Computed values

As dangling bond (backed by one Al, one Ga and one In) with added SH near the interface of Al2O3 on As-terminated In0.5Ga0.5As(001), in In0.5Ga0.5As, 0.8 Å from the lower As-terminated In0.5Ga0.5As(001)/Al2O3 interface (no. 2)
functional: HSE
remark: one site in one model; the site was built around H, so may be tight; a lower structure may be missing; the passivant also bonds to other atoms; includes a wider rearrangement of the stack; a nearby site is lower; a lower state of another sort isn't counted; not checked against measurements
SH dissociation energy to the free SH radical, Fermi level at the conduction-band edge of In0.5Ga0.5As: 1.73 eV